Simulation summary

GW (G0W0@PBE) predicts that Na3As-type trilithium phosphide (+1.5% biaxial strain in the (11-20) plane, other dimensions held) has a calculated smallest direct gap of 2.901 eV. rev-vdW-DF2 predicts that NaSrSb in P-62m, #189 has a volume of 31.9 Å³ per atom.